At the r²SCAN+rVV10 level, Ag3BiTe4 (I-42m) shows a magnetization M of 0.00 μB/atom.

According to r2SCAN meta-GGA, Ca10(PO4)6Se (P-3) has a magnetization M of 0.00 μB/atom.

According to r2SCAN meta-GGA, AlCo2Y2 (Immm) (remark: the magnetic order is undecided) has a magnetization M of 0.46 μB/atom.

At the r2SCAN meta-GGA level, Al9Ca5 (R-3m) shows a magnetization M of 0.00 μB/atom.

According to r2SCAN meta-GGA, SmRhGe3 (I4mm) (remark: 4f moments left out) has a magnetization M of 0.00 μB/atom.

According to r²SCAN+rVV10, AgO2Pd (P2/m) has a magnetization M of 0.00 μB/atom.

At the r2SCAN meta-GGA level, CeRu4Sb12 (Im-3) shows a magnetization M of 0.00 μB/atom.

According to r²SCAN+rVV10, InTe3Y (Cmc21) has a magnetization M of 0.00 μB/atom.